DFT results

VFe (space group #221) by r²SCAN (remark: doubtful) → net magnetization 0.42 μB per atom [measured: saturation moment per atom 0.49 μB (CuZn type, 0 K, ordered state)]
Ta2Al3Co3 (space group #21) by PBEsol+SOC → net magnetization 0.18 μB per atom
Li3CrMo2O6 (space group #12) by LDA (remark: not the ground state) → net magnetization 0.15 μB per atom
CaCoS2O8 (space group #12) by PBEsol+SOC → net magnetization 0.25 μB per atom